| crystal | space group | system | theory | remark | result |
|---|---|---|---|---|---|
| aqueous cleavage of the As-O bond of As(OH)2-OAs(OH)2 (a cluster model of the native oxide of a III-V compound of As) by HF | - | 3 further explicit waters, etchant at 1 mol/L, direct path with no adduct | ωB97M-V/SMD//B3LYP-D4 | this method missed its lab check | gas-phase ΔEel part of the activation Gibbs energy at 25 °C 38.4 kJ mol⁻¹; implicit solvation contribution to the free energy barrier at 25 °C -9.9 kJ mol⁻¹; vibrational zero-point term in the activation Gibbs energy at T = 25 °C -2.5 kJ mol⁻¹; thermal contribution to the activation enthalpy (excluding zero-point energy) at 25 °C 1.0 kJ mol⁻¹; entropic contribution (−TΔS‡) to the Gibbs free energy of activation at 25 °C 48.3 kJ mol⁻¹ |
| ZB GaAs | - | point defect Ni_Ga, charge -1, 2 unpaired electrons, no free-carrier scattering | PBEsol (partly with r²SCAN force constants) + T-matrix and Boltzmann transport | the same calculation in r2SCAN missed its lab check on dopants that give free carriers; the defect's scattering is probably a little low; leaves out scattering by the defect's spin or reorientation; from a small supercell, whose images affect the defect strongly; sensitive to a small gap between the defect's levels | lattice thermal conductivity at 300 K for a defect concentration of 1 × 10¹⁷ cm⁻³ 35.8 W/(m·K); phonon thermal conductivity at 300 K and a defect density of 1 × 10¹⁸ cm⁻³ 34.6 W/(m·K); phonon contribution to the thermal conductivity at 300 K with 1 × 10¹⁹ defects per cm³ 28.9 W/(m·K); κ_latt(300 K) at a defect concentration of 1×10²⁰ cm⁻³ 17.6 W/(m·K); 300 K lattice thermal conductivity at a defect density of 1E21 cm-3 7.48 W/(m·K) |
| InGaZnO4 in a low-density amorphous state at 5.24 g/cm³ | - | In atom (neighbours O at 2.05, 2.07 and 2.14 Å; nearest metal Zn at 3.25 Å; 3.18 Å from the defect) with the most spin in its sphere at an O vacancy holding one H (charge 0; as H on metal; the missing O was bonded to 2 Ga and 2 Zn; nearest metals Ga at 1.7 Å, Zn at 2.5 Å, Ga at 2.9 Å, In at 3.3 Å and Zn at 3.5 Å) | LAK on r²SCAN geometries | not checked against measurements; a learned potential made the glass; the isotropic part lacks core polarization; this form is never the stable one in HSE06 | ¹¹⁵In Fermi contact hyperfine coupling 5910 MHz; ¹¹⁵In hyperfine coupling tensor principal component (smallest in magnitude) 5801 MHz; ¹¹⁵In hyperfine interaction along the principal axis of second-strongest coupling 5802 MHz; largest-magnitude eigenvalue of the In-115 hyperfine matrix 6129 MHz |
| amorphous SiO2 with 4.1 OH per nm² | - | reaction [C2H3O2]* + Hf(NO3)4 → NO3* + [C2H3O2]Hf(NO3)3 at a full inhibitor layer of acetic acid (bound by AcOH + OH* → C2H3O2* + H2O; 3.4 per nm²), 1.45 nm² cell | ωB97M-V//r²SCAN+rVV10 | not checked against measurements; one patch of a glass that a learned potential made; the slab has a lower form | ΔE_rxn (separated reactants → adsorbed products) -0.89 eV; reaction energy between isolated reactants and isolated products 0.35 eV |
| the gas-phase dissociation AlH2(PH3)⁻ → AlH(PH3)⁻ + H | - | - | ωB97M-V//ωB97X-D3(BJ) | not checked against measurements | dissociation energy at 0 K 2.98 eV |
| aqueous cleavage of the Ti-N bond of Ti(OOH)(OH)2-NHTi(OH)3 (a cluster model of titanium nitride in peroxide) by HCl | - | 3 further explicit waters, etchant at 1 mol/L, its parts already together, a path on which the metal first binds the new group | ωB97M-V/C-PCM//B3LYP-D4 | this method missed its lab check; the change with temperature is unreliable; the metal has fewer neighbors than in many solids, so may react far more easily than its film; the metal may hold too few waters; ωB97M-V's barriers on metals are below measured ones; forms with a further bridge, which can be much lower, were left out | log10 of the pseudo-first-order Eyring rate constant per bond in s⁻¹ at 80 °C and 1 mol/L preassociated etchant 6.4 |
| gas-phase reaction Nb(NtBu)Et3 → Nb(NtBu)HEt2 + C2H4 | - | - | ωB97M(2)//PBE0-D3(BJ) | not checked against measurements | reaction enthalpy at 298 K 111.1 kJ mol⁻¹ |
| free-standing (011) slab of monoclinic (P21/c) Hf0.5Zr0.5O2 with 3 cation layers | - | Hf and Zr in alternate planes, bare | HSE06 on r²SCAN+rVV10 geometries | not checked against measurements; the k-mesh can miss a band edge | electron affinity χ referenced to the bulk CBM on the side with the higher vacuum level 2.56 eV; EA (bulk band edge, lower-vacuum-level surface) 1.76 eV |
| InGaZnO4:Hf (R3m) at a doping concentration of 7.7×10²⁰ cm⁻³ (6.25% of In replaced) | - | crystal with Ga and Zn in separate layers, periodic array of neutral dopants, at the undoped r2SCAN lattice, site symmetry 3m, no spin-orbit coupling | DFT (r2SCAN) | not checked against measurements; another form is close in energy, and other methods may prefer it | number of free electrons per dopant atom 1 |
| amorphous Ta2O5 with 4.7 OH per nm² | - | bis(ethylcyclopentadienyl)ruthenium adsorbed on a full inhibitor layer of bis(dimethylamino)dimethylsilane (bound by SiMe2(NMe2)2 + H* → SiC4H12N* + C2H7N; 3.1 per nm²), 1.27 nm² cell | transition-state theory on ωB97M-V//r²SCAN+rVV10 | not checked against measurements; one patch of a glass that a learned potential made; the slab has a lower form; with estimated vibrations | log10 of the first-order rate constant for molecular desorption in s⁻¹ at 150 °C 10.7; log10 of the first-order rate constant for molecular desorption in s⁻¹ at 250 °C 12.2 |
| β-Si3N4 | P6_3/m, hexagonal | H_i–Ge_Si, charge 0, spin 1/2, about Cs symmetry, nucleus: N with 2 Si at 1.72 to 1.73 Å and 1 Ge at 1.88 Å, 1.88 Å from the atom with the most spin, mean of 2 alike | hybrid DFT (HSE06) | this charge is never the stable one | ¹⁴N principal hyperfine coupling constant (smallest in magnitude) 6.26 MHz; intermediate-magnitude principal value of the ¹⁴N hyperfine tensor 6.41 MHz; largest-magnitude principal value of the ¹⁴N hyperfine tensor 18.9 MHz; part of the ¹⁴N hyperfine constant a_iso due to core-electron spin polarization -3.82 MHz |
| gaseous OsOCl2 | - | name: dichlorooxoosmium | PBE0-D3(BJ)//ωB97X-D3(BJ) | not checked against measurements | vertical ionisation energy (VIE) 9.19 eV; IE_ad 9.08 eV; EA_vert 2.08 eV; EA (adiabatic) 2.35 eV; vertical detachment energy of the anion 2.60 eV |
| m-HfO2 | - | point defect W_Hf, charge -2, spin 1, about C1 symmetry | PBEsol on HSE06 geometries | this charge is never the stable one | sum of Hf atomic spin populations 0.12 electrons; sum of O atomic spin populations 0.49 electrons; sum of W atomic spin populations 1.39 electrons |
| WSi2 | I4/mmm, tetragonal | free-standing wire, 0.58 nm across and running along [110],, 9 atoms per repeat, as W3Si6, 300 K, current along the wire | PBEsol on rescaled r²SCAN geometries | not checked against measurements; partly reconstructed from the ideal cut | ballistic conductance at -0.2 eV relative to the Fermi level 1.64 G₀; ballistic conductance at -0.1 eV relative to the Fermi level 2.63 G₀; ballistic conductance at +0.1 eV relative to the Fermi level 4.48 G₀; ballistic conductance at +0.2 eV relative to the Fermi level 4.55 G₀ |
| WC | P-6m2, hexagonal | vacancy-mediated Cu diffusion, on C's site, paired with a vacancy of C | PBEsol on r²SCAN geometries | not checked against measurements | solute–vacancy binding energy (positive = attractive) 0.35 eV |
| the reaction SiHF* → SiF* + H* on Si-terminated hexagonal MoSi2(10-11) | - | - | harmonic transition-state theory on optB88-vdW//rev-vdW-DF2 | the same calculation in rev-vdW-DF2 missed its lab check on barriers; an earlier saddle may be higher; no saddle was found on the path | decadic logarithm of the forward rate coefficient in s⁻¹ at 200 °C 10.9; decadic logarithm of the forward rate coefficient in s⁻¹ at 300 °C 11.4; decadic logarithm of the forward rate coefficient in s⁻¹ at 400 °C 11.7; log10 of the reverse rate constant in s⁻¹ at 300 °C, per site at unit coverages 8.5 |
| the reaction cyclo[C(CCHO)CCHCHCH]* + O* → cyclo[C(CCO)CCHCHCH]* + OH* on Rh(211) | - | - | harmonic transition-state theory on r²SCAN+rVV10//rev-vdW-DF2 | the same calculation in rev-vdW-DF2 missed its lab check on barriers; the slab's lower magnetic state isn't used | log10 of the forward rate constant in s⁻¹ at 200 °C, per site at unit coverages -0.5; log10 of the forward rate constant in s⁻¹ at 300 °C, per site at unit coverages 1.9; log10 of the forward rate constant in s⁻¹ at 400 °C, per site at unit coverages 3.6; log10 of the reverse rate constant in s⁻¹ at 300 °C, per site at unit coverages -0.8 |
| Cl interstitial in amorphous In-Ga-Zn-O (In:Ga:Zn = 2:1:1) | - | at a site where it rests at charge -1 as a chloride ion, with Cl bonded to Ga at 2.56 Å, In at 2.62 Å, In at 2.66 Å, Fermi level at the conduction band minimum, against ½Cl2 | HISS | a learned potential made the glass; not checked against measurements; one site in one model; includes a lasting rearrangement of the glass | defect formation energy E^f[X^q] for q = -1 -0.24 eV |
| bare (110)-oriented molybdenum surface | - | Cl atom (in ClSi; bonded to Si; one of 2 alike) of reacted Si2Cl6 (split into 2 × ClSi (on Mo) and 4 × Cl (on Mo)), coverage 0.89 per nm² | r²SCAN on r²SCAN+rVV10 geometries | other products may be lower | net Bader charge of the chlorine atom in the ground state -0.75 e; QTAIM charge of Cl in the presence of the core hole, including the hole's charge -0.08 e; adsorbate's uptake of Bader electrons in response to core ionisation (overstates the charge transfer) 0.94; spread of initial-state Cl 2p3/2 binding-energy shifts over like sites (maximum minus minimum) 0.11 eV |
| 4H-SiC | P63mc | O on C's site next to O on C's site, 4H polytype, charge +1, spin 1/2, on the hexagonal site of C and the hexagonal site of C, about C1 symmetry, nucleus: Si with 3 C at 1.86 to 1.93 Å and 1 Si at 2.36 Å, 3.25 Å from the atom with the most spin | hybrid DFT (HSE06) | this charge is never the stable one; the isotropic part lacks core polarization | ²⁹Si isotropic hf coupling (Axx + Ayy + Azz)/3 32.8 MHz; ²⁹Si dipolar hyperfine coupling T (A∥ = a_iso + 2T) 2.92 MHz |
| oxidative reaction of CH3C(O)OOH with the Ge–Ge linkage of GeH(GeH3)(OH)–GeH3 (a molecular model of germanium) in aqueous medium | - | 3 further explicit waters, etchant at 1 mol/L, multistep oxidation | ωB97M-V/SMD//B3LYP-D4 | this method missed its lab check | relative Gibbs energy of the pre-reactive complex (25 °C, separated reactants as zero) 12.4 kJ mol⁻¹; ΔG‡(TS1) relative to separated reactants (Ge–O formation + 2 H transfers, 25 °C) 79.7 kJ mol⁻¹; relative Gibbs energy of intermediate 1 (adduct, 25 °C, separated reactants = 0) 79.2 kJ mol⁻¹; ΔG of the second intermediate vs. separated reactants (adduct, 25 °C) 19.3 kJ mol⁻¹; Gibbs free energy of the product complex relative to the separated reactants at 25 °C -358.7 kJ mol⁻¹ |
| an isolated pair of neutral Ga and Ba atoms | - | lowest electronic state found, relative to the separate atoms | scalar-relativistic CCSD(T) | not checked against measurements | interatomic potential at 0.4 Å 4808.7 eV; interatomic potential at 0.45 Å 3375.3 eV; interatomic potential at 0.5 Å 2438.6 eV; interatomic potential at 0.6 Å 1371.9 eV; interatomic potential at 0.7 Å 817.1 eV; interatomic potential at 0.8 Å 493.4 eV |
| polar orthorhombic (Pca21) HfO2 with Gd on 6.25% of the cation sites and compensating vacancies on 1.56% of the O sites | - | (111) film at +1% biaxial strain, one quasi-random Hf30Gd2O63 cell, single domain, axis 1 the long one and 3 along the polarization as counted from fluorite | DFT (LDA) | not checked against measurements | elastic constant C11 378 GPa; elastic constant C22 389 GPa; elastic constant C33 382 GPa; elastic constant C23 128 GPa; elastic constant C13 119 GPa; elastic constant C12 149 GPa |
| an isolated pair of neutral Mo and Tc atoms | - | lowest electronic state found, relative to the separate atoms | scalar-relativistic Hartree-Fock | not checked against measurements | interatomic potential at 1.3 Å 41.06 eV; interatomic potential at 1.4 Å 25.20 eV; interatomic potential at 1.5 Å 15.88 eV; interatomic potential at 1.6 Å 10.41 eV; interatomic potential at 1.8 Å 5.448 eV; interatomic potential at 2 Å 3.336 eV |
| the gas-phase dissociative ionization e⁻ + SnPhCl3 → SnCl3⁺ + Ph + 2 e⁻ | - | - | ωB97M-V//ωB97X-D3(BJ) | not checked against measurements | thermodynamic threshold energy at 0 K 11.96 eV |
| bare CoSi2(111), ending in a Si-Co-Si trilayer | - | surface Co atom (bonded to 7 Si, and to C of the adsorbate; 0.4 Å below the adsorbate-free surface's top heavy atom) beside reacted CF3 (split into CF2 (on Co and Si) and F (on Si)), coverage 0.91 per nm² | PBEsol ΔSCF on r²SCAN+rVV10 geometries | its lab check passed, but had no case like this; its calibration, in a metal, may not carry over; other products may be lower | Co 2p3/2 binding energy (referenced to the Fermi level, calibrated to one measured line) 778.57 eV |
| interstitially incorporated Pt in amorphous W2N | - | relaxed from the largest voids, mean over sites | RPBE on r²SCAN geometries | not checked against measurements; a learned potential made the glass | solution energy with bulk platinum as the reference state 0.21 eV |
| dissociation of adsorbed SiClOH into adsorbed OH and SiCl on the Si-terminated Mo5Si3(110) surface | - | - | RPBE//rev-vdW-DF2 | not checked against measurements | ΔE_rxn (species adsorbed separately) 0.27 eV |
| diamond cubic Si | - | F_i–Va_Si, net spin 0 μB at charge +1 and 1 μB at charge 0 | hybrid DFT (HSE06) | such values missed their lab check | Franck–Condon shift dFC in charge state +1, from the geometry of charge state 0 0.19 eV; Huang-Rhys parameter for charge state +1, from the relaxed geometry of charge state 0 15; 1D effective phonon energy ħΩ, charge +1, +1/0 CCD 12 meV; Franck–Condon shift dFC in charge state 0, from the geometry of charge state +1 0.10 eV; Huang-Rhys parameter for charge state 0, from the relaxed geometry of charge state +1 7.7; 1D effective phonon energy ħΩ, charge 0, +1/0 CCD 13 meV |
| amorphous mixed oxide of indium, gallium and zinc in the atomic proportions 3:1:1 | - | Ga atom (bonded to 4 O; 3.97 Å from the defect) at an O vacancy (charge +2; the missing O was bonded to 2 In, 1 Ga and 1 Zn; nearest metals Zn at 2.1 Å, In at 2.5 Å, In at 2.5 Å, Ga at 2.7 Å and In at 3.5 Å) | DFT (r2SCAN) | such values missed their lab check; a learned potential made the glass; includes a lasting rearrangement of the glass; the sign means little, as η is near 1 | ⁷¹Ga quadrupolar coupling constant C_Q 18.9 MHz; EFG asymmetry parameter η 0.90 |
| P–O bond cleavage by H2O in the PSG cluster model PO(OH)2-OSi(OH)3 in aqueous solution | - | 3 further explicit waters, in pure water, associative path | ωB97M-V/SMD//B3LYP-D4 | this method missed its lab check | gas-phase ΔEel part of the activation Gibbs energy at 25 °C 177.5 kJ mol⁻¹; implicit solvation contribution to the free energy barrier at 25 °C -42.1 kJ mol⁻¹; vibrational zero-point term in the activation Gibbs energy at T = 25 °C -0.9 kJ mol⁻¹; thermal contribution to the activation enthalpy (excluding zero-point energy) at 25 °C -3.6 kJ mol⁻¹; entropic contribution (−TΔS‡) to the Gibbs free energy of activation at 25 °C 7.0 kJ mol⁻¹ |
| Ga-Zn-O in the amorphous phase (Ga:Zn at. ratio 1:1) | - | O atom (bonded to 2 Ga and 2 Zn at 1.87 to 2.10 Å), defect-free, quenched sample 2 | DFT (r2SCAN) | such values missed their lab check; a learned potential made the glass | electric quadrupole coupling constant C_Q of the O-17 nucleus 3.03 MHz; EFG asymmetry parameter η 0.72 |